G0W0 with the Bethe-Salpeter equation (from r2SCAN) predicts that O3-ScNaO₂ has a lowest direct exciton energy (G0W0+BSE) of 6.37 eV and a computed binding energy of the exciton associated with the optical gap of 1.24 eV.
G0W0 with the Bethe-Salpeter equation (from r2SCAN) gives Ag₉K₃Sb₄S₁₂ [I-4, no. 82] a lowest direct exciton energy (G0W0+BSE) of 2.60 eV and a computed binding energy of the exciton associated with the optical gap of 0.25 eV.
G0W0 with the Bethe-Salpeter equation (from r2SCAN) gives Tm(SeO3)F [P21/c] (remark: 4f levels left out) a lowest direct exciton energy (G0W0+BSE) of 5.87 eV and a computed binding energy of the exciton associated with the optical gap of 1.26 eV.
G0W0 with the Bethe-Salpeter equation (from r2SCAN) gives caesium tellurite [P321, no. 150] a lowest direct exciton energy (G0W0+BSE) of 4.49 eV and a computed binding energy of the exciton associated with the optical gap of 1.67 eV.
G0W0 with the Bethe-Salpeter equation (from r2SCAN) gives Li2SiO3 [Cmc21] a lowest direct exciton energy (G0W0+BSE) of 8.12 eV and a computed binding energy of the exciton associated with the optical gap of 1.22 eV.
G0W0 with the Bethe-Salpeter equation (from r2SCAN) predicts that LiSi₂N₃ [Cmc2₁, no. 36] has a lowest direct exciton energy (G0W0+BSE) of 7.18 eV and a computed binding energy of the exciton associated with the optical gap of 0.70 eV.
G0W0 with the Bethe-Salpeter equation (from r2SCAN) gives CaSnTeO6 [P312] a lowest direct exciton energy (G0W0+BSE) of 4.92 eV and a computed binding energy of the exciton associated with the optical gap of 0.78 eV.
G0W0 with the Bethe-Salpeter equation (from r2SCAN) gives Mg₂Ag₂TeO₆ [C2/m, no. 12] a lowest direct exciton energy (G0W0+BSE) of 3.00 eV and a computed binding energy of the exciton associated with the optical gap of 0.40 eV.
G0W0 with the Bethe-Salpeter equation (from r2SCAN) predicts that Aurivillius-phase W₂Bi₂O₉ [Pbcn, no. 60] has a lowest direct exciton energy (G0W0+BSE) of 3.63 eV and a first singlet exciton binding energy using G0W0 levels of 0.329 eV.
G0W0 with the Bethe-Salpeter equation (from r2SCAN) gives BiTeO₄ [Cc, no. 9] a lowest direct exciton energy (G0W0+BSE) of 3.89 eV and a first singlet exciton binding energy using G0W0 levels of 0.41 eV.
G0W0 with the Bethe-Salpeter equation (from r2SCAN) gives magnesium orthotellurate [R-3, no. 148] a lowest direct exciton energy (G0W0+BSE) of 5.72 eV and a computed binding energy of the exciton associated with the optical gap of 0.94 eV.
G0W0 with the Wannier-Mott model (from r2SCAN) predicts that InScTe₃ [Cmc2₁, no. 36] (remark: with the binding by the Wannier-Mott model) has a lowest direct exciton energy (G0W0+BSE) of 1.54 eV.
G0W0 with the Bethe-Salpeter equation (from r2SCAN) gives MgCaLiSiN₃ [C2/m, no. 12] a lowest direct exciton energy (G0W0+BSE) of 4.71 eV and a computed binding energy of the exciton associated with the optical gap of 0.55 eV.
G0W0 with the Bethe-Salpeter equation (from r2SCAN) gives ordered Sc₀.₅In₀.₅N [Pmc2₁, no. 26] a lowest direct exciton energy (G0W0+BSE) of 3.01 eV and a computed binding energy of the exciton associated with the optical gap of 0.17 eV.